First-principles data

Task: estimate the transition-state theory on optB88-vdW//r²SCAN+rVV10 result for WCl5 adsorbed on a full inhibitor layer of butanethiol (bound by BuSH → C4H9S* + ½ H2; 6.1 per nm²) on bare W(110) (1.48 nm² cell, gas at 10 Pa) (remark: not checked against measurements; the adsorbed precursor is ionized, so this holds only at about one per cell; with estimated vibrations).
Answer: log10 of the equilibrium fractional coverage by the intact molecule, ignoring reactions (400 °C) -5.2

Task: estimate the transition-state theory on rev-vdW-DF2//r²SCAN+rVV10 result for GeCl4 adsorbed on amorphous HfO2 surface with an OH density of 6.7 nm⁻² (A = 1.19 nm², P = 10 Pa) (remark: not checked against measurements; one patch of a glass that a learned potential made).
Answer: log10 of the equilibrium fractional coverage by the intact molecule, ignoring reactions (250 °C) -5.2

Task: estimate the transition-state theory on rev-vdW-DF2//r²SCAN+rVV10 result for HfI4 adsorbed on a full inhibitor layer of butylphosphonic acid (bound by BuPO3H2 → PC4H10O3* + ½ H2; 5.4 per nm²), less one molecule per cell, on clean Cu(111) (A = 1.48 nm², P = 10 Pa) (remark: not checked against measurements; the reference layer relaxed to a lower form; with estimated vibrations).
Answer: log10 of the equilibrium fractional coverage by the intact molecule, ignoring reactions (250 °C) -11.6

Task: estimate the transition-state theory on r²SCAN+rVV10 result for tricarbonyl(trimethylenemethane)ruthenium adsorbed on a full inhibitor layer of (dimethylamino)dimethyl(octyl)silane (bound by SiMe2(nOct)(NMe2) + H* → SiC10H23* + C2H7N; 2.8 per nm²), less one molecule per cell, on amorphous SiO2 surface with an OH density of 4.1 nm⁻² (A = 1.45 nm², P = 10 Pa) (remark: not checked against measurements; one patch of a glass that a learned potential made; the reference layer relaxed to a lower form; the slab has a lower form; with estimated vibrations).
Answer: log10 of the equilibrium fractional coverage by the intact molecule, ignoring reactions (250 °C) -7.7

Task: estimate the transition-state theory on rev-vdW-DF2//r²SCAN+rVV10 result for bis(acetylacetonato)dicarbonylruthenium adsorbed on a full inhibitor layer of aniline (bound by aniline → C6H6N* + ½ H2; 4.5 per nm²), less one molecule per cell, on TiN (100), bare (A = 1.78 nm², P = 10 Pa) (remark: not checked against measurements; with estimated vibrations).
Answer: log10 of the equilibrium fractional coverage by the intact molecule, ignoring reactions (250 °C) -9.6

Task: estimate the transition-state theory on r²SCAN+rVV10 result for bis(1-dimethylamino-2-propoxo)copper adsorbed on amorphous Si3N4 with 4.3×10¹⁴ cm⁻² NH2 and 4.3×10¹⁴ cm⁻² NH (A = 2.33 nm², P = 10 Pa) (remark: not checked against measurements; one patch of a glass that a learned potential made; the slab has a lower form).
Answer: log10 of the equilibrium fractional coverage by the intact molecule, ignoring reactions (250 °C) -2.7

Task: estimate the transition-state theory on r²SCAN+rVV10 result for HfCl4 adsorbed on a full inhibitor layer of butanethiol (bound by BuSH → C4H9S* + ½ H2; 5.7 per nm²) on Ru(0001)-(2×2)-O (0.25 ML, hcp sites) (A = 1.76 nm², P = 10 Pa) (remark: not checked against measurements; with estimated vibrations).
Answer: log10 of the equilibrium fractional coverage by the intact molecule, ignoring reactions (250 °C) -10.0

Task: estimate the transition-state theory on HSE06-D3(BJ)//r²SCAN+rVV10 result for H2 adsorbed on amorphous Ta2O5 with 4.7 OH per nm², carrying the product of Ru(PhEt)(Et-chd) → RuC8H12* + C8H10* (and then C8H10 leaves to the gas) (A = 1.27 nm², P = 10 Pa) (remark: not checked against measurements; includes a rearrangement of the surface; one patch of a glass that a learned potential made; the precursor's own reaction is doubtful; the slab has a lower form).
Answer: log10 of the equilibrium fractional coverage by the intact molecule, ignoring reactions (250 °C) -8.1

Q: What does transition-state theory on rev-vdW-DF2//r²SCAN+rVV10 give for MoO2Cl2 adsorbed on a full inhibitor layer of (dimethylamino)dimethyl(3,3,3-trifluoropropyl)silane (bound by SiMe2(C2H4CF3)(NMe2) → SiC7H15NF3* + ½ H2; 2.0 per nm²), less one molecule per cell, on clean Mo(110) (A = 1.54 nm², P = 10 Pa) (remark: not checked against measurements; with estimated vibrations)?
A: The log10 of the equilibrium fractional coverage by the intact molecule, ignoring reactions (400 °C) is 0.0.